DFT results

CuAu-ordered AlGaN2 [P-4m2] was studied in DFT-PBE, where its GaN–AlN mixing energy (F-43m endmembers as reference) equals 2.258 meV atom⁻¹. Al3GaN4 [P-43m, No. 215] was studied in DFT-PBE (remark: doubtful: it includes the strain energy of another functional's geometry), where its GaN–AlN mixing energy (F-43m endmembers as reference) equals 1.146 meV atom⁻¹.